First-principles data

crystal & symmetry & functional & theoretical minimum direct band gap [eV] \\
\hline
Zn2PI & P3m1 & PBE0 & 2.276 \\